DFT results

orthorhombic Al2 Cd1 Ga2 Mg1 O8 in Imm2
functional: r2SCAN+D3(BJ)
computed band-gap energy: 3.43 eV

HfSSe in P3m1, Cl substituting for Se, 1 in 9
functional: LDA
remark: doubtful: it includes the strain energy of another functional's geometry
substitution energy E_sub: -1.04 eV

AuTe2I in Pmma
functional: PET-OMat-S (machine-learned potential)
formation energy from the elements: -0.17 eV per atom

Cd2Zn3S4Te in R3m, (11-20) surface, 4.1 Å film
functional: GGA-PBE
surface energy: 0.14 J m⁻²

hexagonal Al1 As3 Ga1 In1(10-10) surface in P6_3mc, 3.5 Å film
functional: GGA-PBEsol
ionisation energy: 5.14 eV

orthorhombic Co1 Fe4 Ni3 in Cmmm, neutral nickel antisite on the iron site, 32-atom cell, from the pure elements
functional: GGA-PBE
formation enthalpy: -0.09 eV

Ir2PtNiSi4 in Pm
functional: MACE-MPA-0 (machine-learned potential)
Voigt–Reuss–Hill shear modulus: 85.68 GPa
Hill Young's modulus EH: 223.6 GPa
VRH Poisson's ratio: 0.305

monoclinic La1 O8 Ta2 Y1 in C2
functional: GGA-PBE
computed max. energy gap near EF: 4.097 eV
computed occupied-unoccupied gap: 4.097 eV

NaCl-type YBi
functional: vdW-DF-cx
DOS near EF (about ±0.2 eV): 0.148 states/eV per atom

cubic Sb1 Ti3 in Pm-3n, bismuth substituting for antimony, 1 in 8
functional: GGA-PBE
DOS near EF (about ±0.4 eV): 1.512 states/eV per atom

Co in Fm-3m, (001) surface, 14.1 Å film
functional: GGA-PBEsol
N(EF): 1.220 states/eV per atom
spin polarisation of the electronic states near the Fermi level: -75.11 %
largest local magnetic moment (spin contribution): 1.881 μB

monoclinic Ag2 Al5 Cu2 Ni1(010) surface in Cm, 6.1 Å film
functional: MACE-MPA-0 (machine-learned potential)
surface energy: 1.11 J m⁻²